DFT results

[r2SCAN] MgPtO3(10-3) surface in P2_1/c, #14: surface energy = 1.83 J m⁻²
[r2SCAN] HgS2 in C2/c, (001) surface: surface energy = 0.11 J m⁻²
[r2SCAN] chalcopyrite BeGeP2(102) surface: surface energy = 1.18 J m⁻²
[r2SCAN] Tc2Os3C(0001) surface in P-6m2, #187: surface energy = 3.19 J m⁻²
[r²SCAN+rVV10] TlNbSe3(10-2) surface in P2_1/c, #14: surface energy = 0.38 J m⁻²
[r2SCAN] Cu6Be6Zn(112) surface in I4/mmm, #139: surface energy = 1.92 J m⁻²
[r²SCAN+rVV10] BeI2 in Ibam, (120) surface: surface energy = 0.12 J m⁻²
[r2SCAN] PbO(01-12) surface in R3, #146: surface energy = 0.38 J m⁻²
[r2SCAN] HfV4O12(010) surface in Pbcn, #60 (remark: perhaps lowered by a distortion): surface energy = 0.52 J m⁻²
[r²SCAN+rVV10] CsSmW2O8(11-2) surface in C2/c, #15: surface energy = 0.86 J m⁻²
[r2SCAN] LiLa2Mg16(10-14) surface in R3m, #160: surface energy = 0.87 J m⁻²
[r²SCAN+rVV10] Cs2TlP7(11-1) surface in Cm, #8 (remark: perhaps lowered by a distortion): surface energy = 0.35 J m⁻²
[r²SCAN+rVV10] Hg3CdTe4 in P-43m, (310) surface: surface energy = 0.35 J m⁻²
[r2SCAN] Cu4Ge in I4/m, (110) surface: surface energy = 1.31 J m⁻²
[r2SCAN] CuZn2GaSe4(100) surface in I-4, #82: surface energy = 0.89 J m⁻²
[r2SCAN] HfTaP2(10-14) surface in P6_3/mmc, #194: surface energy = 1.04 J m⁻²